## AlCoMn$_{2}$(110) slab (space group P4mm), slab thickness = 4.0 Å
PBEsol+SOC results
net magnetic moment: 2.0 μB/atom

## Ni$_{4}$Pt$_{4}$PdCo$_{4}$ (space group I4/m)
optPBE-vdW results
net magnetic moment: 0.9 μB/atom

## Ni$_{2}$Co$_{3}$Ru$_{2}$(010) slab (space group Cm), slab thickness = 8.9 Å
HSE06 results
net magnetic moment: 1.6 μB/atom

## MnBr$_{2}$ (space group P6$_{3}$mc)
PBEsol+SOC results
net magnetic moment: 1.7 μB/atom

## NiPd$_{3}$(0001) slab (space group P6$_{3}$/mmc), slab thickness = 6.6 Å
LDA results
net magnetic moment: 0.5 μB/atom

## Mg3NiO4 (space group Cmmm)
r²SCANh results
net magnetic moment: 0.2 μB/atom

## CuCo$_{2}$Ti$_{3}$ (space group P4/mmm)
SOGGA results
net magnetic moment: 0.0 μB/atom

## GaCo$_{2}$Ir (space group F-43m)
PBEsol results
net magnetic moment: 0.9 μB/atom

## NiMg$_{2}$Br$_{6}$ (space group C2/m), 2D sheet, thickness 1 layer
HSE06+D3 results
net magnetic moment: 0.2 μB/atom

## Ni$_{5}$Fe(010) slab (space group Cmmm), slab thickness = 10.4 Å
HSE06 results
remark: doubtful: the run may have ended in a false, metastable or unconverged electronic or spin state
net magnetic moment: 1.1 μB/atom

## FeZn2 (space group I4/mmm), (110) surface, 5.5 Å film
LDA results
net magnetic moment: 0.8 μB/atom

## Ni$_{2}$PtCo$_{4}$(11-20) slab (space group R3m), slab thickness = 6.4 Å
EV93 results
net magnetic moment: 1.3 μB/atom